Computed values

Within HSE06 on r2SCAN geometries, a Zn atom (bonded to 4 O at 1.91 to 2.13 Å) in amorphous In-Ga-Zn oxide (In:Ga:Zn = 1:1:4) (defect-free, quenched sample 4) (remark: such values missed their lab check; a learned potential made the glass) is found to have an electric quadrupole interaction constant C_Q(⁶⁷Zn) of 23.8 MHz.
the gas-phase dissociative electron attachment e⁻ + iPr → CH3CH + CH3⁻ (parent molecule: isopropyl radical) was studied in PBE0-D3(BJ)//ωB97X-D3(BJ) (remark: not checked against measurements; a ground state's spin is unsure), where its thermochemical onset at 0 K equals 4.24 eV.
the gas-phase dissociative ionization e⁻ + nacnac → CH3NCCHC(CH3)NCH3 + CH3⁺ + 2 e⁻ (parent molecule: the neutral radical of the N,N'-dimethyl-2,4-pentanediiminato ligand) was studied in r2SCAN-D4//ωB97X-D3(BJ) (remark: not checked against measurements), where its thermochemical onset at 0 K equals 11.77 eV.
Within ωB97M(2)//PBE0-D3(BJ), the gas-phase reaction Al(EtCp)I2 → Al(cyclo[C(CH2)CHCHCHCH])I2 + CH3 (remark: not checked against measurements) is found to have a molar reaction enthalpy at 298 K of 340.2 kJ/mol.
N on O's site next to N on O's site in Si2N2O [Cmc21] (charge 0, atom: N with 1 N at 1.57 Å and 2 Si at 1.74 Å, part of the defect) was studied in HSE06 ΔSCF on r2SCAN geometries (remark: such values missed their lab check), where its N 1s core-electron binding energy shift (ΔCEBE) relative to the pristine lattice equals 0.57 eV.
(1,3-cyclohexadiene)(p-cymene)ruthenium adsorbed on a full inhibitor layer of acetic acid (bound by AcOH + NH2* → C2H3O2* + NH3; 4.3 per nm²) on amorphous Si3N4 with 4.3 NH2 and 4.3 NH per nm² (1.16 nm² cell) was studied in r2SCAN+rVV10 (remark: not checked against measurements; one patch of a glass that a learned potential made; the slab has a lower form), where its E$_{ads}$ of the molecule (negative = bound) equals -0.95 eV.
The etch step (*O)2SiF2 + HF(g) + HF(g) → (*O)SiF3 + *OH + HF(g) (HF breaking the Si-O back bond, with a second HF as the proton's relay) on α-quartz SiO$_{2}$(0001) with 9.7 OH per nm², all in geminal Si(OH)2 pairs (1.44 nm² supercell) was studied in RPBE//r2SCAN+rVV10 (remark: not checked against measurements), where its total adsorption energy of both molecules before reaction, negative if bound equals -0.68 eV, its E$_{rxn}$, isolated reactants to isolated products equals 0.39 eV, its minimum ΔE$_{rxn}$ over the sites sampled (separated reactants → separated products) equals 0.11 eV and its final-state energy before desorption, relative to the separated reactants equals 0.41 eV.
A Cl atom (bonded to Si of the surface) of reacted BCl3 (split into BCl2HO (with OH from the slab, with no bond to the surface) and Cl (on Si)) on OH- and H-passivated Si(100)-2×1 (one of each per dimer, OH lining one side of the row and H the other) (at a coverage of 0.85/nm²) was studied in r2SCAN on r2SCAN+rVV10 geometries (remark: other products may be lower), where its ground-state Bader charge of Cl equals -0.76 e, its Bader charge on Cl in the core-hole state, including the charge of the hole equals -0.03 e and its Bader electrons gained by the adsorbate upon core-hole creation (overestimates the charge transfer) equals 0.23.
a neutral N atom interacting with a neutral Nb atom in vacuum (most stable electronic state found, E = 0 for the dissociated atoms) was studied in scalar-relativistic Hartree-Fock (remark: not checked against measurements), where its interaction energy at a separation of 0.45 Å equals 819.4 eV, its interaction energy at a separation of 0.5 Å equals 610.1 eV, its interaction energy at a separation of 0.6 Å equals 352.5 eV, its interaction energy at a separation of 0.7 Å equals 204.3 eV, its interaction energy at a separation of 0.8 Å equals 116.1 eV and its interaction energy at a separation of 0.9 Å equals 65.63 eV.
The reaction SiH2Cl2(g) → SiHCl2* + H* (dissociative adsorption; SiHCl2 goes to the Ge atom and H to the Si atom) at two neighbouring rebonded atoms at a step's foot (bare Si and bare Ge) on otherwise H-saturated Si(001)(2×1) containing rebonded SB steps (4.73 nm² supercell) was studied in r2SCAN+rVV10 (remark: not checked against measurements), where its adsorption energy of the reactant before it reacts (negative values mean binding) equals -0.37 eV and its overall reaction energy, from the separated reactants to the product equals -2.46 eV.
An O atom (bonded to 1 In, 1 Ga and 2 Zn; 2.68 Å from the defect) at an O vacancy (charge +2; the missing O was bonded to 1 In, 1 Ga and 1 Zn; nearest metals Zn at 2.1 Å, Ga at 2.7 Å, In at 2.9 Å, Zn at 3.4 Å and Ga at 3.5 Å) in amorphous In-Ga-Zn oxide (In:Ga:Zn = 1:2:1) was studied in DFT-r2SCAN (remark: such values missed their lab check; a learned potential made the glass; includes a lasting rearrangement of the glass; the sign means little, as η is near 1), where its ¹⁷O QCC (C_Q) equals -2.40 MHz and its quadrupolar asymmetry parameter η$_{Q}$ equals 0.90.
Within r2SCAN with semicore states, a Zn atom (bonded to 4 O at 1.91 to 2.03 Å) in amorphous mixed oxide of indium, gallium and zinc in the atomic proportions 2:1:2 (undefected host, quenched structure no. 3) (remark: such values missed their lab check; a learned potential made the glass) is found to have an electric quadrupole interaction constant C_Q(⁶⁷Zn) of 8.2 MHz.